DFT results

r²SCAN run on Zn substituting for Ti at the (011) twin boundary in C54 TiSi2, 0.88 solute atoms per nm², with a the shortest axis and c the longest (remark: not checked against measurements) finished: segregation energy from the same sort of site in bulk TiSi₂ (negative if bound) at the most stable site = -0.64 eV